r2SCAN on HSE06 geometries run on BN (F-43m), Si on B's site next to a vacancy of N, charge 0, spin 1, about C3v symmetry, nucleus: B with 4 N at 1.55 to 1.57 Å, 4.22 Å from the atom with the most spin, mean of 6 alike (remark: in a test radical the isotropic part was over 25% off the all-electron value) finished: ¹¹B Fermi contact term A_iso = 6.77 MHz, ¹¹B anisotropic hyperfine constant b (A∥ = a + 2b) = 1.06 MHz